When Co (P6₃/mmc) (in tension along [10-10], other stresses relaxed) is calculated with GGA-PBEsol (remark: past the first instability in PBEsol), the strain energy at 12.5% tensile strain is 122.1 meV/atom, the strain energy at 15% tensile strain is 164.7 meV/atom, the strain energy at 17.5% tensile strain is 209.5 meV/atom, the strain energy at 20% tensile strain is 255.4 meV/atom, the strain energy at 22.5% tensile strain is 301.6 meV/atom and the strain energy at 25% tensile strain is 347.6 meV/atom.
We ran r²SCAN on BAs (F4̄3m) (in shear on (001) along [100], other stresses relaxed) and found that its E_strain at shear strain γ = 21% is 272.9 meV/atom, its E_strain at shear strain γ = 24.5% is 360.3 meV/atom, its E_strain at shear strain γ = 28% is 456.2 meV/atom, its E_strain at shear strain γ = 31.5% is 558.6 meV/atom, its E_strain at shear strain γ = 35% is 666.4 meV/atom and its E_strain at shear strain γ = 37.2% is 736.4 meV/atom.
We ran r²SCAN on SiC (P6₃mc) (6H polytype, in shear on (10-10) along [-12-10], other stresses relaxed) and found that its E_strain at shear strain γ = 1.4% is 1.3 meV/atom, its E_strain at shear strain γ = 3.5% is 8.2 meV/atom, its E_strain at shear strain γ = 7% is 32.4 meV/atom, its E_strain at shear strain γ = 10.5% is 71.7 meV/atom, its E_strain at shear strain γ = 14% is 124.8 meV/atom and its E_strain at shear strain γ = 17.5% is 190.0 meV/atom.